Calculated properties

According to r2SCAN+rVV10, an N atom (in C4H12N2Sn; bonded to 2 C and Sn; accepting an H bond from O) of the adsorbed product of the step O-H* + O-Sn(NMe2)3* → (O)2Sn(NMe2)2* + HNMe2 (earlier: Sn(NMe2)4 binds at O-H and loses NMe2 as HNMe2) on hydroxylated rutile SnO2(110) slab, 4.7 terminal OH and 4.7 μ-OH per nm² (adsorption density 0.78 nm⁻²) (remark: the product may have lower forms) has a r(N-C) of 1.47 Å, a r(N-Sn) of 2.09 Å, a H···A hydrogen-bond length (accepted from O) of 1.57 Å and a vertical position with respect to the top non-H surface atom prior to adsorption of 1.5 Å.